SnGaZn<sub>2</sub>Ba (I4mm) was studied in r2SCAN, where its room-temperature resistivity equals 28 μΩ-cm.

Within PBEsol, RuWTi<sub>2</sub> (Fm-3m) is found to have a room-temperature resistivity of 9 μΩ-cm.

In<sub>2</sub>Ni<sub>4</sub>CaLa (P-6m2) was studied in r2SCAN, where its room-temperature resistivity equals 22 μΩ-cm.

RuAuZn2 (Fm-3m) was studied in r2SCAN, where its room-temperature resistivity equals 5 μΩ-cm.

Within r2SCAN, Ag<sub>3</sub>PdN (Pm-3m) (remark: doubtful) is found to have a room-temperature resistivity of 19 μΩ-cm.

Within r2SCAN, Al<sub>4</sub>Cu<sub>2</sub>Pt (Cmmm) is found to have a room-temperature resistivity of 9 μΩ-cm.

Al<sub>9</sub>LaSc<sub>2</sub> (R-3m) was studied in PBEsol, where its room-temperature resistivity equals 32 μΩ-cm.

Within PBEsol, HfPtPd2 (I4/mmm) is found to have a room-temperature resistivity of 12 μΩ-cm.